DFT results

stishovite (SiO2), (100) facet, 10.5 Å thick film by AM05 (remark: doubtful: it includes the strain energy of another functional's geometry) => surface energy 1.39 J m⁻² [measured: SiO2 (amorphous): mean surface energy = 0.26 J/m² (siloxane (Si-O-Si) surface)]
CdTiCl6 (space group C2) by PBE+D3(BJ) => lowest Γ-point phonon frequency excluding acoustic modes (imaginary reported as negative) 25.82 cm⁻¹
ordered ZnSn0.5Si0.25Ge0.25O3 (space group R3, no. 146) by DFT (PBE) => directionally averaged hole effective mass (harmonic mean) 2.638 m_e, G_Hill 87.75 GPa, isotropic Young's modulus in the Voigt–Reuss–Hill (VRH) scheme 227.8 GPa, elastic constant C11 341.8 GPa, elastic constant C12 148.8 GPa, elastic constant C13 113.2 GPa
3C-SiC (space group F-43m, no. 216), (110) facet, film thickness: 6.2 Å, termination: H by DFT-LDA => ionisation energy 5.14 eV
Au2Na (space group Fd-3m) by r2SCAN meta-GGA => a-axis length 7.851 Å [measured: a = 7.79 Å (C15 (Cu2Mg type))]
ZrTaB4 (space group P6/mmm, no. 191), neutral oxygen interstitial (O_i), supercell of 24 atoms by r2SCAN meta-GGA => N(E) within ~0.4 eV of EF 0.192 states/eV per atom
NbW2Si6 (space group C222, no. 21), neutral silicon-on-tungsten antisite (Si_W), 36-atom simulation cell, with respect to the elemental phases by PET-OMAD-S (machine-learned potential) => formation enthalpy 3.71 eV
ZrN, (10-10)-cut slab, around 8 angstroms thick, outermost zirconium swapped out for hafnium by HSE06 hybrid DFT => theoretical bandgap energy 0.00 eV
Ta2O5 (space group Cmmm, no. 65), (010) facet, 13.0 Å thick film by r2SCAN+D3(BJ)-ATM => ionisation energy 5.89 eV
ordered GaTa0.5Nb0.5O4 (space group I-42d, no. 122) by DFT (PBEsol) => ΔHf -2.38 eV/atom
CsBiO3 (space group Pm-3m) by DFT (PBEsol) => volume 16.3 Å³ per atom
MgAgSb (space group F-43m), S substituting for Sb, 1 in 8 by DFT-LDA => energy of substitution 0.00 eV
CoAl4 (space group R-3m), (10-11) surface, 7.3 Å film by PW91 => work function 4.07 eV
ordered W0.25Mo0.75Te2 (space group Pmm2, no. 25) by rev-vdW-DF2 => a-axis length 3.535 Å, b 14.08 Å, cell length c 6.123 Å
Li12Cl9I2Br (space group C2/m, no. 12) by DFT (PBE) => directionally averaged hole effective mass (harmonic mean) 0.670 m_e, alloy formation enthalpy from the R-3m parent compounds Li4Cl3Br and Li4Cl3I 0.959 meV per atom
ilmenite-type LiTaO3, (11-20) facet, 7.9 Å thick film by DFT (PBE) => ionisation energy 6.96 eV